Computed values

CsEuTe2 [P63/mmc], +2.4% uniaxial strain along [0001], other dimensions held by r2SCAN meta-GGA => calculated E<sub>gap</sub> 0.0 eV
Ba-Ag-Zn-Pb compound BaAg<sub>2</sub>ZnPb [#44] by HSE06 hybrid DFT => calculated E<sub>gap</sub> 0.0 eV
Ir-Co compound Ir<sub>3</sub>Co<sub>2</sub> [#65] by DFT (PBEsol) => calculated E<sub>gap</sub> 0.0 eV
Na<sub>2</sub>MnSnSe<sub>4</sub> (sodium manganese tin selenide) [#82], [001] axis strained uniaxially by -2.4% by HSE06 hybrid DFT => calculated E<sub>gap</sub> 2.1 eV
Mo<sub>2</sub>ZrSe<sub>5</sub>Te [#156] by r2SCAN meta-GGA => calculated E<sub>gap</sub> 0.0 eV
Y<sub>2</sub>Ir<sub>6</sub>B (yttrium iridium boride) [#225] by mTASK => calculated E<sub>gap</sub> 0.0 eV
BiP [R3m], at 0.5 GPa by BEEF-vdW => calculated E<sub>gap</sub> 0.2 eV
L12 VPd<sub>3</sub>, [001] axis strained uniaxially by +4.5% by WC => calculated E<sub>gap</sub> 0.0 eV
K<sub>2</sub>MnGeF<sub>6</sub> [#148], +2% biaxial strain parallel to (0001), zero out-of-plane strain by evGW0@r²SCAN => calculated E<sub>gap</sub> 5.6 eV
C<sub>4</sub>H<sub>3</sub>BrN<sub>2</sub> [#14] by ωB97X => calculated E<sub>gap</sub> 9.4 eV
Heusler MnCo<sub>2</sub>Sn, [110] axis strained uniaxially by +1% by HSE06 hybrid DFT => calculated E<sub>gap</sub> 0.0 eV
Sc-Pt-Zn compound Sc<sub>3</sub>Pt<sub>4</sub>Zn<sub>2</sub> [#12] by HSE06 hybrid DFT => calculated E<sub>gap</sub> 0.0 eV
MgCd<sub>2</sub>Sn<sub>2</sub>O<sub>5</sub> (magnesium cadmium tin oxide) [#8] by HISS => calculated E<sub>gap</sub> 1.9 eV
Ti<sub>2</sub>WCo<sub>3</sub>AlGe<sub>2</sub> [#6] by DFT (PBEsol) => calculated E<sub>gap</sub> 0.0 eV
In<sub>2</sub>AlGaSe<sub>4</sub> (indium aluminum gallium selenide) [#1], +1.6% biaxial strain parallel to (010), zero out-of-plane strain by vdW-DF-C09 => calculated E<sub>gap</sub> 0.5 eV
Nb7Si [I4/mmm] by MS2 => calculated E<sub>gap</sub> 0.0 eV
RbNbH6 [Pmmm], at 2.5 GPa by rVV10 => calculated E<sub>gap</sub> 0.0 eV
Zn<sub>4</sub>O<sub>3</sub>S [#121], [110] axis strained uniaxially by +0.8% by HSE06 hybrid DFT => calculated E<sub>gap</sub> 2.3 eV
Ti-Al-Co compound Ti<sub>2</sub>Al<sub>3</sub>Co<sub>3</sub> [#166], fixed Ti<sub>2</sub>Al<sub>3</sub>Pt<sub>3</sub> cell by DFT-LDA => calculated E<sub>gap</sub> 0.0 eV
RbAuS<sub>2</sub>O<sub>8</sub> [#2] by AK13 => calculated E<sub>gap</sub> 2.3 eV
BaCaSbH [#186] by DD-RSH-CAM => calculated E<sub>gap</sub> 2.5 eV
Pb<sub>4</sub>CdS<sub>5</sub> (lead cadmium sulfide) [#71], fixed Pb<sub>4</sub>CdSe<sub>5</sub> cell by HSE06 hybrid DFT => calculated E<sub>gap</sub> 1.4 eV
IrSi (iridium silicide) [#194] by r2SCAN meta-GGA => calculated E<sub>gap</sub> 0.0 eV
ScZn3AlO6 [R3m], at 4.5 GPa by evGW0@r²SCAN => calculated E<sub>gap</sub> 4.6 eV